Computed values

formula; method; remark; energy of the segregated solute minus that at its most stable site in bulk Mo [eV]
F diffusion along the Σ11 (113)[1-10] symmetric tilt grain boundary in bcc Mo; RPBE; the same calculation in r2SCAN missed its lab check; -2.47